- ZrTiSi (P4/nmm): r2SCAN D(EF) 0.47 per eV per atom
- Y2Pd5Pt5 (Pmmm, No. 47): r2SCAN D(EF) 0.77 per eV per atom